DFT results

- half-Heusler NbRhSn, recoil-free γ-ray resonance absorption by tin-119: DFT (r2SCAN) δ(Sn) relative to CaSnO3 or SnO2 1.47 mm/s, Sn quadrupole splitting 0.00 mm/s
- tetragonal MgNiIrSn in I-4m2, recoil-free γ-ray resonance absorption by tin-119: DFT (r2SCAN) δ(Sn) relative to CaSnO3 or SnO2 1.23 mm/s, Sn quadrupole splitting 0.10 mm/s, main component Vzz of the EFG tensor at Sn -1.25 ×10²¹ V/m², electric field gradient asymmetry η at the tin nucleus 0.00
- orthorhombic K2LiSnCl5 in Cmc21, recoil-free γ-ray resonance absorption by tin-119: r²SCAN+rVV10 δ(Sn) relative to CaSnO3 or SnO2 3.86 mm/s, Sn quadrupole splitting 1.28 mm/s, main component Vzz of the EFG tensor at Sn -14.9 ×10²¹ V/m², electric field gradient asymmetry η at the tin nucleus 0.49
- cubic Zr6IrSn in Pm-3, recoil-free γ-ray resonance absorption by tin-119: DFT (r2SCAN) δ(Sn) relative to CaSnO3 or SnO2 1.56 mm/s, Sn quadrupole splitting 0.00 mm/s
- hexagonal ErPdSn in P-62m, recoil-free γ-ray resonance absorption by tin-119: DFT (r2SCAN) δ(Sn) relative to CaSnO3 or SnO2 1.68 mm/s, Sn quadrupole splitting -0.80 mm/s, main component Vzz of the EFG tensor at Sn 9.03 ×10²¹ V/m², electric field gradient asymmetry η at the tin nucleus 0.62
- monoclinic AgAu5Sn in C2/c, recoil-free γ-ray resonance absorption by tin-119: DFT (r2SCAN) δ(Sn) relative to CaSnO3 or SnO2 2.12 mm/s, Sn quadrupole splitting 0.93 mm/s, main component Vzz of the EFG tensor at Sn -11.2 ×10²¹ V/m², electric field gradient asymmetry η at the tin nucleus 0.17
- Zr3Sn in Cmcm, 119Sn Mössbauer spectrum: DFT (r2SCAN) δ(Sn) relative to CaSnO3 or SnO2 1.55 mm/s, Sn quadrupole splitting 0.20 mm/s, main component Vzz of the EFG tensor at Sn -2.26 ×10²¹ V/m², electric field gradient asymmetry η at the tin nucleus 0.58
- orthorhombic CaAg2SnSe4 in Imma, recoil-free γ-ray resonance absorption by tin-119: DFT (r2SCAN) δ(Sn) relative to CaSnO3 or SnO2 2.05 mm/s, Sn quadrupole splitting 0.43 mm/s, main component Vzz of the EFG tensor at Sn -5.21 ×10²¹ V/m², electric field gradient asymmetry η at the tin nucleus 0.01
- Ni2NbSn in Fm-3m, 119Sn Mössbauer spectrum: DFT (r2SCAN) δ(Sn) relative to CaSnO3 or SnO2 1.15 mm/s, Sn quadrupole splitting 0.00 mm/s
- hexagonal Sc4SnN2S in P-6m2, recoil-free γ-ray resonance absorption by tin-119: DFT (r2SCAN) δ(Sn) relative to CaSnO3 or SnO2 2.13 mm/s, Sn quadrupole splitting 2.76 mm/s, main component Vzz of the EFG tensor at Sn -33.3 ×10²¹ V/m², electric field gradient asymmetry η at the tin nucleus 0.00
- rhombohedral zinc tin arsenide in R3m, recoil-free γ-ray resonance absorption by tin-119: r²SCAN+rVV10 δ(Sn) relative to CaSnO3 or SnO2 1.88 mm/s, Sn quadrupole splitting 0.86 mm/s, main component Vzz of the EFG tensor at Sn -10.3 ×10²¹ V/m², electric field gradient asymmetry η at the tin nucleus 0.00
- tetragonal La5GaSn2 in I4/mcm, recoil-free γ-ray resonance absorption by tin-119: DFT (r2SCAN) δ(Sn) relative to CaSnO3 or SnO2 1.86 mm/s, Sn quadrupole splitting -0.82 mm/s, main component Vzz of the EFG tensor at Sn 8.80 ×10²¹ V/m², electric field gradient asymmetry η at the tin nucleus 0.87